With DFT-PBEsol, we obtain for a (110) slab of TaAs2 [I4/mmm] (9.6 Å slab) a D(E) averaged from about 0.2 eV below to about 0.2 eV above EF of 0.338 states/eV per atom. Calculations on a (110) film of NbMnCoGa (about 10 Å thick, with Ni for the outermost Co) with DFT-PBEsol yield a mean distance to the closest neighbouring atom of 2.495 Å, a distance between the outermost atomic planes of 8.519 Å and a substituent–host nearest-neighbor distance in the film of 2.461 Å.